Task: estimate the r²SCAN result for V_Pt⁰ (11-fold site) in GeNiPt₅Si₂ (Cm) (supercell size: 27 atoms, reference: pure elements) (remark: doubtful: it includes the strain energy of another functional's geometry).
Answer: E_form 0.43 eV

Q: What does TM give for Znᵢ⁰ in HgSe₆Zn₅ (R3) (supercell size: 24 atoms, reference: pure elements) (remark: doubtful: it includes the strain energy of another functional's geometry)?
A: The E_form is 1.81 eV.

Q: What does r²SCAN give for Pd_Hf⁰ in Hf₂Pd₉V (P4/mmm) (supercell size: 24 atoms, reference: pure elements) (remark: doubtful)?
A: The E_form is 3.28 eV.

Q: What does r²SCAN give for a neutral Mo-on-Ni antisite in MoNiAu2 (P4mm) (32-atom cell, from the pure elements) (remark: doubtful: the cells may differ in a second way, such as a distortion that only some of them made, so their differences needn't come from the stated change)?
A: The E_form is 0.44 eV.

Task: estimate the r²SCAN result for a neutral Y vacancy (site 2 of 2) in YNiB4 (I4/mmm) (24-atom cell, from the pure elements).
Answer: E_form 5.16 eV

Task: estimate the MACE-MPA-0 (machine-learned potential) result for V_S⁰ (site 8 of 8) in HgMg₂S₈Zn₅ (P3m1) (supercell size: 64 atoms, reference: pure elements).
Answer: E_form 4.07 eV

Task: estimate the HSE result for Auᵢ⁰ in AuFrSe (Cmcm) (supercell size: 24 atoms, reference: pure elements) (remark: doubtful: it includes the strain energy of another functional's geometry).
Answer: E_form 1.88 eV

Q: What does GGA-PBEsol give for Ni_Ru⁰ in NiRuSc₂ (Fm3̄m) (supercell size: 32 atoms, reference: pure elements)?
A: The E_form is 0.21 eV.

Q: What does HSE give for V_P⁰ (site 1 of 5) in As₃Ga₅In₃P₅ (Pmm2) (supercell size: 32 atoms, reference: pure elements) (remark: doubtful: it includes the strain energy of another functional's geometry)?
A: The E_form is 3.05 eV.

Task: estimate the HSE result for V_Ru⁰ in Al₄Ni₂PtRu (P4mm) (supercell size: 32 atoms, reference: pure elements) (remark: doubtful: it includes the strain energy of another functional's geometry).
Answer: E_form 2.53 eV

Q: What does r2SCAN+rVV10 give for a neutral Ni vacancy in NiAl7 (Fm-3m) (64-atom cell, Al-rich)?
A: The E_form is 0.60 eV.

Task: estimate the TM result for V_Ta⁰ (site 2 of 3) in MoTa₃ (I4/mmm) (32-atom host supercell, Mo-rich regime) (remark: doubtful: it includes the strain energy of another functional's geometry).
Answer: E_form 4.08 eV